Simulation summary

compound; system; functional; remark; result
(001)-oriented anatase TiO₂ after surface hydroxylation (4.7 × 10¹⁴ terminal OH groups/cm²); "surface O atom (bonded to 2 Ti, and to Ti of the adsorbate; 1.0 Å below the adsorbate-free surface's top heavy atom) beside the adsorbed product of the step O-Ti(OMe)3* + H2O → O-Ti(OH)(OMe)2* + MeOH (earlier: Ti(OMe)4 monomer binds at O-H and loses OMe as MeOH), adsorbed at an areal density of 0.78/nm²"; r2SCAN ΔSCF on r2SCAN+rVV10 geometries; "its lab check passed, but had no case like this; the real surface's full reconstruction is left out; the product may have lower forms"; "core-level O 1s binding energy (from the vacuum level of the adsorbate-free surface, calibrated to one measured line) 535.29 eV; core-level O 1s binding-energy shift (relative to the substrate's own line) -0.36 eV; initial-state part of the O 1s shift (relative to the substrate's own line) -0.55 eV; final-state (screening) part of the O 1s shift (relative to the substrate's own line) 0.19 eV"
monoclinic HfO2(010) between Pt(111) electrodes; "O atom (bonded to 3 Hf at 2.03 to 2.16 Å; 0.5 Å from the defect's centre; 3.7 Å into the monoclinic HfO2(010) from the electrode's outer plane) at an O vacancy (4.1 Å into the monoclinic HfO2(010) from the electrode's outer plane) in a stack"; PBEsol ΔSCF on r2SCAN geometries; "atoms' shifts narrowly missed their lab check; one small model of the interface; atoms move off their sites; the defect has rebonded away from its first site; the oxide's binding energies are probably too high"; core-level O 1s binding energy (from the Fermi level, calibrated to one measured line) 530.44 eV
hydroxylated m-HfO₂(1̄11) with 2.3 terminal OH, 2.3 bridging OH and 2.3 H₂O per nm²; "surface O atom (bonded to 2 H and Hf; donating an H bond to O; 0.2 Å below the adsorbate-free surface's top heavy atom) beside intact adsorbed HfCl4, adsorbed at an areal density of 0.76/nm²"; HSE06 ΔSCF on r2SCAN+rVV10 geometries; "its lab check passed, but had no case like this; a bond of the surface opens"; "core-level O 1s binding energy (from the vacuum level of the adsorbate-free surface, calibrated to one measured line) 538.78 eV; core-level O 1s binding-energy shift (relative to the substrate's own line) 4.06 eV"
α-cristobalite SiO2(101) with 4.9 single silanols per nm²; "O atom (in C13H17O4Zr; bonded to 2 O) of the adsorbed product of the step O-Zr(MeCp)2(OMe)* + O3 → O-Zr(MeCp)(OMe)(MeCpO3)* (earlier: Zr(MeCp)2Me(OMe) binds at O-H and loses Me as CH4), coverage 0.61 per nm²"; HSE06 ΔSCF on r2SCAN+rVV10 geometries; "its lab check passed, but had no case like this; the product may have lower forms; less sure, as electrons probably drifted into a level that the hole pulls down"; "core-level O 1s binding energy (from the vacuum level of the adsorbate-free surface, calibrated to one measured line) 540.66 eV; core-level O 1s binding-energy shift (relative to the substrate's own line) 2.71 eV"
non-crystalline InGaZnO₄ carrying 6.9 OH per nm² of surface; "O atom (in C6H15O3Ti; bonded to C and Ti) of the adsorbed product of the step O-Ti(OiPr)3* + H2O → O-Ti(OH)(OiPr)2* + iPrOH (earlier: Ti(OiPr)4 binds at O-H and loses OiPr as iPrOH), adsorbed at an areal density of 0.86/nm²"; PBEsol ΔSCF on r2SCAN+rVV10 geometries; "its lab check passed, but had no case like this; one small patch, and a learned potential made the glass; the surface is metastable, as it has a lower form; the product may have lower forms"; "core-level O 1s binding energy (from the vacuum level of the adsorbate-free surface, calibrated to one measured line) 535.98 eV; core-level O 1s binding-energy shift (relative to the substrate's own line) 1.33 eV"
hydroxylated (0001) surface of wurtzite ZnO with 5.6 bridging OH groups per nm²; "surface O atom (bonded to Zn, and to Zr of the adsorbate; 0.6 Å above the adsorbate-free surface's top heavy atom) beside the adsorbed product of the step O-H* + ZrCp(NMe2)3 → O-Zr(C5H5)(NMe2)2* + HNMe2, adsorbed at an areal density of 0.92/nm²"; PBEsol ΔSCF on r2SCAN+rVV10 geometries; "its lab check passed, but had no case like this; the slab has an unscreened polarization field; the slab's own field lowers the top's lines by roughly 0.2 eV against the substrate's; the product may have lower forms"; "core-level O 1s binding energy (from the vacuum level of the adsorbate-free surface, calibrated to one measured line) 532.55 eV; core-level O 1s binding-energy shift (relative to the substrate's own line) -0.98 eV"
amorphous Al2O3 with 7.2 F per nm²; O atom (bonded to C, and to Al of the surface) of intact adsorbed hexafluoroacetylacetone (enol), coverage 0.90 per nm²; r2SCAN ΔSCF on r2SCAN+rVV10 geometries; "its lab check passed, but had no case like this; one small patch, and a learned potential made the glass; the surface is metastable, as it has a lower form"; "core-level O 1s binding energy (from the vacuum level of the adsorbate-free surface, calibrated to one measured line) 539.35 eV; core-level O 1s binding-energy shift (relative to the substrate's own line) 1.63 eV; initial-state part of the O 1s shift (relative to the substrate's own line) 1.44 eV; final-state (screening) part of the O 1s shift (relative to the substrate's own line) 0.19 eV"
hydroxylated monoclinic ZrO2(-111), with 4.5 bridging OH per nm²; "O atom (bonded to C and Hf; accepting an H bond from O; one of 2 alike) of intact adsorbed Hf(OMe)4, coverage 0.75 per nm²"; HSE06 ΔSCF on r2SCAN+rVV10 geometries; "its lab check passed, but had no case like this; a bond of the surface opens"; "core-level O 1s binding energy (from the vacuum level of the adsorbate-free surface, calibrated to one measured line) 535.64 eV; core-level O 1s binding-energy shift (relative to the substrate's own line) 1.01 eV"